Calculated properties

CuMn2CrO6 (space group C2/m) was studied in r²SCAN, where its enthalpy of formation equals -1.85 eV/atom.
Within r²SCAN, MoNaO$_{24}$Y$_{12}$Zr$_{2}$ (space group R-3, rhombohedral) is found to have an enthalpy of formation of -3.62 eV/atom.
RuSnTe (space group P2$_{1}$/c, monoclinic) was studied in r²SCAN+rVV10, where its enthalpy of formation equals -0.28 eV/atom.
Within r²SCAN+U, O$_{49}$Ta$_{2}$Ti$_{22}$ (space group Pmm2, orthorhombic) is found to have an enthalpy of formation of -3.26 eV/atom.
Within r²SCAN+rVV10, W3TeSe5 (space group P-62m) is found to have an enthalpy of formation of -0.52 eV/atom.
Ca$_{2}$O$_{24}$PbS$_{6}$Sn (space group R3, rhombohedral) was studied in r²SCANh, where its enthalpy of formation equals -1.73 eV/atom.
VO(HCO2)2 (space group P4212) was studied in r²SCAN+U+rVV10, where its enthalpy of formation equals -1.37 eV/atom.
KNbO$_{9}$Si$_{3}$ (space group P-6c2, hexagonal) was studied in r²SCAN, where its enthalpy of formation equals -2.95 eV/atom.
Ni$_{3}$O$_{10}$Sr$_{4}$ (space group Pbca, orthorhombic) was studied in r²SCAN, where its enthalpy of formation equals -2.05 eV/atom.
S$_{2}$Se$_{14}$TlV$_{8}$ (space group Pm, monoclinic) was studied in r²SCAN, where its enthalpy of formation equals -0.85 eV/atom.
AlGdS$_{24}$Sc$_{22}$Te$_{12}$ (space group Pmm2, orthorhombic) was studied in r²SCAN+rVV10, where its enthalpy of formation equals -1.87 eV/atom.
Within r²SCAN, Au$_{4}$Cu$_{55}$Si$_{7}$ (space group P-1, triclinic) is found to have an enthalpy of formation of -0.02 eV/atom.